Simulation summary

Within hybrid DFT (HSE06), CsSmW2O8 (P-3m1) (remark: 4f levels left out) is found to have a theoretical band gap of 6.16 eV.

Fr2MgH4 (I4/mmm) was studied in hybrid DFT (HSE06), where its theoretical band gap equals 3.67 eV.

Ba3AgSbO6 (R-3c) was studied in hybrid DFT (HSE06), where its theoretical band gap equals 3.56 eV.

Within hybrid DFT (HSE06), K3Li3MgBr8 (R-3m) is found to have a theoretical band gap of 5.46 eV.

RbPbPrBr6 (P-31c) was studied in hybrid DFT (HSE06) (remark: 4f levels left out), where its theoretical band gap equals 4.93 eV.

Within hybrid DFT (HSE06), LiMg3(PO4)(P2O7) (Pnma) is found to have a theoretical band gap of 7.47 eV.

Within hybrid DFT (HSE06), HI2 (C2/m) is found to have a theoretical band gap of 0.00 eV.

Fr2PbI2Cl2 (I4/mmm) was studied in r2SCAN+rVV10, where its theoretical band gap equals 2.75 eV.